DFT results

Compound, System, Functional, Remark, d_min(N_ads-W_surf) [Å], d_min(H_ads-W_surf) [Å], Maximum adsorption-induced Ti–N bond length change [Å], Maximum adsorption-induced C–N bond length change [Å], Maximum adsorption-induced C–H bond length change [Å]
Ti(NMe2)4 adsorbed on bare W(110), "coverage 0.88 × 10¹⁴ cm⁻², molecular state", r2SCAN+rVV10, "at best metastable, as a reacted form is lower in r2SCAN+rVV10", 2.23, 2.21, 0.203, 0.031, 0.030